[PBE0-D3(BJ)] gaseous [La(OtBu)3]2: total dipole moment = 0.63 D, E(HOMO) = -6.92 eV, calculated energy difference between the LUMO and the HOMO = 6.27 eV, ZPVE = 1964.4 kJ mol⁻¹, absolute entropy at 298 K (standard state) = 1165 J/(mol K), harmonic wavenumber of the most intense infrared absorption = 1021 cm^-1
[HSE06 on r²SCAN geometries (VASP)] aluminum phosphide (AlP) (F-43m), V_P at the (111) ISF, q = +1, with respect to the same defect in the bulk on the polar fault's low-energy side (remark: not checked against measurements; uncertain by about 0.005 eV from the potential step across the fault): site energy E_site in hexagonal (ABA) stacking at a distance of 0.4 Å from the central plane of the fault in the anion-face direction = 0.019 eV, site energy at 2.8 Å from the fault center toward the cation face (hexagonal stacking) = 0.016 eV, site energy at 5.9 Å from the fault center toward the cation face (cubic stacking) = 0.012 eV
[r2SCAN] Si (Fd-3m), ordered alloy formed by replacing 1 out of every 32 Si atoms with As, electrically neutral I-43m cell of Si31As, tensile test along [111], fully relaxed apart from the imposed strain (remark: run without spin, though a magnetic state lies lower at the highest stress): transverse strain ε⊥ orthogonal to [1-10] and the load under an applied tensile strain of 15% = -1.7 %, transverse strain ε⊥ orthogonal to [1-10] and the load under an applied tensile strain of 17.5% = -1.8 %, transverse strain ε⊥ orthogonal to [1-10] and the load under an applied tensile strain of 18.2% = -1.8 %, transverse strain ε⊥ orthogonal to [1-10] and the load under an applied tensile strain of 18.8% = -1.8 %, transverse strain ε⊥ orthogonal to [1-10] and the load under an applied tensile strain of 19.4% = -1.8 %, transverse strain ε⊥ orthogonal to [1-10] and the load under an applied tensile strain of 20% = -1.8 %
[r²SCAN+rVV10] wurtzite GaN alloyed with Gd at 8.33% of the cation sites, film orientation (0001), 0% biaxial strain, Ga44Gd4N48 simulation cell, one quasi-random structure: Q_Bader(Ga), mean = 1.65 e, Q_Bader(Gd), mean = 1.91 e, Q_Bader(N), mean = -1.67 e
[r²SCAN+rVV10] HfO2:Sn (Pca2₁, Sn on 12.5% of cation sites), fully relaxed, one Hf28Sn4O64 SQS, uniform switching through the tetragonal P4_2/nmc structure (remark: this method missed its lab check; the tetragonal structure is no minimum here, so the path may pass by others; real films switch at far lower fields): intrinsic coercive field from the maximum slope of the switching path, forward = 15.4 MV/cm, intrinsic Ec from the steepest slope of the path (backward) = 15.1 MV/cm
[RPBE] a 4-atom Ru cluster on θ-TaN(0001), with a full layer of NH in the places of the next N, unreacted with the surface (remark: the same calculation in r2SCAN+rVV10 missed its lab check; a lower flat form between the capping groups may have been missed; rests on an intact structure that is metastable against reacting with the surface; an idealized termination): energy of the heaped or upright form less the flat-lying form = -1.16 eV
[RPBE] MnP-type NiSi (Pnma), In on Ni's site (remark: not checked against measurements): V_rel = 16.2 Å3, strain derivative of the formation energy under tensile biaxial strain in the (001) plane = -230 meV/%, ∂E_form/∂ε for [100] uniaxial loading with free lateral relaxation, tensile strain positive = -33 meV/%
[HSE06] YAl3N4 (Cm), Sn on Al's site, an ordered alloy, on the 2a site with 4 N neighbours at a mean 1.96 Å: nearest-neighbour distance dNN of Sn (neighbour: N), charge +1 = 2.07 angstrom, off-center distance of the Sn dopant, charge state +1 = 0.05 angstrom, nearest-neighbour distance dNN of Sn (neighbour: N), charge -1 = 2.18 angstrom, off-center distance of the Sn dopant, charge state -1 = 0.15 angstrom
[r2SCAN] GaN (P63mc) with Sn on 2.78% of the Ga sites (1.2×10²¹ cm⁻³), periodic array of neutral dopants, at the undoped r2SCAN lattice, no spin-orbit coupling (remark: not checked against measurements): number of free electrons donated by each dopant atom = 1
[binary-encounter-Bethe (BEB) theory on Hartree-Fock orbitals with an ωB97M-V threshold] gaseous PbMe, name: methyllead (remark: not checked against measurements; too low, as an outer core shell is left out): total electron-impact ionization cross section Q_ion(8 eV) = 0.433 Å², total electron-impact ionization cross section Q_ion(10 eV) = 1.35 Å², total electron-impact ionization cross section Q_ion(12 eV) = 2.29 Å², total electron-impact ionization cross section Q_ion(15 eV) = 3.38 Å², total electron-impact ionization cross section Q_ion(20 eV) = 5.25 Å², total electron-impact ionization cross section Q_ion(30 eV) = 7.28 Å²
[LC-ωPBE-D3(BJ)/SMD//B3LYP-D4] aqueous cleavage of the Si-O bond of Si(OH)2-O in the ring Si(OH)2O(SiH2O)3 (a cluster model of SiO2) by F⁻, associative attack at 1 molar etchant, with 3 more water molecules included explicitly (remark: this method missed its lab check): ΔG‡ at 25 °C (maximum rise in G from the reactants or any prior minimum) = 68.9 kJ mol⁻¹, log₁₀(k_TST/s⁻¹) per bond (25 °C, [etchant] = 1 M) = 0.7
[CCSD(T)//ωB97X-D3(BJ)] gas-phase dissociative electron attachment e⁻ + Si(vinyl)Cl → Si(vinyl) + Cl⁻ (remark: not checked against measurements): thermodynamic energy threshold E_thr at 0 K = 0.97 eV